Simulation summary

GaLaBaO4 (#107) by PW91 -> reciprocal of the direction-averaged inverse hole effective mass 1.596 m₀